First-principles data

## Y8Ge5Sb [No. 82]
r2SCAN+rVV10 results
bulk modulus K: 73 GPa

## ZrCuGe2(111) slab [No. 129]
r2SCAN results
surface energy: 1.48 J m⁻²

## Pb2Zr11N10 [No. 164]
r2SCAN results
calculated electronic band gap: 0.00 eV

## LiCaLuMg3N4 [Pc]
r2SCAN+U ΔSCF, scaled to measurement results
est. first 4f-to-5d transition energy of Ce(III) in absorption: 1.66 eV

## AuReN2 [No. 166]
r2SCAN results
V/N: 11.9 Å^3/atom

## HfTiTa2Mo2Pb2 [No. 65]
PBEsol results
ρ_calc: 12.32 g/cm³
ΔE vs. competing phases: 88 meV/atom
total DOS at the Fermi energy: 0.85 per eV per atom

## InBF4 (indium(I) tetrafluoroborate) [No. 62]
DD-r2SCANH with spin-orbit coupling results
calculated electronic band gap: 7.20 eV

## NdGaCl4(103) slab [No. 141]
r2SCAN+rVV10 results
surface energy: 0.28 J m⁻²